With HSE06, we obtain for CoMoNb (P2/m, monoclinic) (remark: doubtful: it includes the strain energy of another functional's geometry) an energy relative to the I4mm order of 121.2 meV/atom.
Calculations on Cu4ScYZr6 (Amm2, orthorhombic) with r2SCAN+D3(BJ)-ATM (remark: doubtful: it includes the strain energy of another functional's geometry) yield an energy relative to the I4mm order of -0.063 meV/atom.
With HSE12, we obtain for As2Ni4P2PdRh3 (P1, triclinic) (remark: doubtful: it includes the strain energy of another functional's geometry) an energy relative to the I4mm order of -1.467 meV/atom.
With HISS, we obtain for MoPdVW (P4mm, tetragonal) (ordered P4mm structure with 43% unlike-atom pairs) (remark: doubtful: it includes the strain energy of another functional's geometry) an energy relative to the I4mm order of -47.65 meV/atom.
Calculations on SrLaVO4 (Cmmm) with OFR2 (remark: doubtful: it includes the strain energy of another functional's geometry) yield an energy relative to the I4mm order of 5.846 meV/atom.
With vdW-DF, we obtain for MgRu2ScZr2 (P4/mmm, tetragonal) (remark: doubtful: it includes the strain energy of another functional's geometry) an energy relative to the I4mm order of 6.049 meV/atom.
With PET-OMat-S+D3(BJ) (machine-learned potential), we obtain for KLi4Rb3Te4 (Amm2, orthorhombic) an energy relative to the I4mm order of 0.030 meV/atom.
Calculations on AlGaInSb3 (P1, triclinic) (Cm-ordered) with r2SCAN (remark: doubtful: it includes the strain energy of another functional's geometry) yield an energy relative to the I4mm order of -0.888 meV/atom.